| crystal | space group | theory | result |
|---|---|---|---|
| cubic pyrochlore Cd₂O₇Re₂ | - | r²SCAN | elastic constant C11 282 GPa; elastic constant C12 126 GPa; elastic constant C44 98.6 GPa |
| Be₂Br₈CsSb | R3̄ | r²SCAN+rVV10 | conduction-band effective mass parallel to the ab plane 2.7 m_e; me*[001] 5.9 m_e |
| AtBaCoO₆ | P312 | r²SCAN+U | cell volume per atom 15.1 Å3/atom |
| Ba₂NiO₆Pa | Fm3̄m | r²SCAN+U | net magnetic moment μ 0.10 μB/atom |